Within r2SCAN, NNi₂Si₂Sr (I4/mmm) is found to have a lattice constant a of 3.826 Å, a lattice constant c of 11.83 Å, a density of 5.275 g/cm³, a mean distance to the nearest neighbour of 2.073 Å and a shortest distance between two atoms of 1.728 Å.
Within HSE06, the (100) surface of Li2TlAsS4 (I-42m) (9.9 Å film) is found to have a mean distance to the nearest neighbour of 2.371 Å, a distance between the film's outermost nuclei of 9.036 Å and a shortest distance between two atoms of 2.139 Å.
Within HSE06, TaV₂ Laves phase (Fd3̄m) is found to have a density of states within about 0.4 eV of the Fermi level of 1.142 states/eV per atom.
Within PBEsol, Al substituting for Ga (site 2 of 3) in Ca2Pd3AuGa4 (C222) (1 in 12) is found to have a substitution energy of -0.17 eV.
Y substituting for Sc (site 1 of 2) in CaSc4Se5 (C2/m) (1 in 12) was studied in HSE06, where its substitution energy equals -0.38 eV.
Within HSE06, AsSSc(1 0 0) (P4/nmm) (10.9 Å film) is found to have an ionization energy of 5.17 eV.
AgS₂Y (P2₁2₁2₁) was studied in PBEsol, where its bulk modulus equals 71 GPa.
The (001) surface of MoCo3 (Pmmn) (8.8 Å film) was studied in r2SCAN (remark: doubtful), where its mean distance to the nearest neighbour equals 2.446 Å, its distance between the film's outermost nuclei equals 7.244 Å and its shortest distance between two atoms equals 2.392 Å.
Ru₄V₅W(1 0 1) (P4/mmm) (11.7 Å film) was studied in PBEsol, where its density of states within about 0.2 eV of the Fermi level equals 1.105 states/eV per atom.
Within HSE06, a neutral In vacancy in Sr3In2As4 (C2/m) (27-atom cell) is found to have a computed widest gap near the Fermi level of 1.032 eV and a computed gap between filled and empty levels of 0.000 eV.
Within PBEsol, Au₂Sc₂Zn₃ (C2/m) is found to have a lowest optical phonon at the zone centre (negative if imaginary) of 59.03 cm⁻¹.
Se₃V₂ (Cm) was studied in PBEsol, where its shortest distance between two atoms equals 2.388 Å.